Computed values

1. Cs5HBr2F2 [C2/m, #12]: r2SCAN highest zone-center phonon frequency of the computed cell 582.1 cm^-1
2. Rh4SbAs3Se4 [R3, #146]: HSE06 highest zone-center phonon frequency of the computed cell 291.9 cm^-1, excess enthalpy over a mechanical mixture of P213 RhSbSe and P213 RhAsSe 21.39 meV per atom
3. Li3SbSe2S2 [Fmm2]: r2SCAN highest zone-center phonon frequency of the computed cell 387.3 cm^-1, excess enthalpy over a mechanical mixture of I-42m Li3SbS4 and I-42m Li3SbSe4 3.177 meV per atom
4. HfSnS2Se2 [P-3m1, #164]: r²SCAN+D3(BJ) highest zone-center phonon frequency of the computed cell 345.0 cm^-1
5. GaPGeS [P3m1]: HSE06+D3(BJ) highest zone-center phonon frequency of the computed cell 394.7 cm^-1
6. Y2CrN3 [C2/m, #12]: PBEsol highest zone-center phonon frequency of the computed cell 687.7 cm^-1, max. atomic spin moment m_s 2.470 Bohr magnetons
7. SrPdAs [Cmcm, #63]: PBEsol highest zone-center phonon frequency of the computed cell 230.3 cm^-1
8. ordered Zn0.25Cd0.75S0.5Se0.5 [Cm, #8]: r2SCAN highest zone-center phonon frequency of the computed cell 282.1 cm^-1, excess enthalpy over a mechanical mixture of Cm Cd2SSe and Cm Zn2SSe 15.88 meV per atom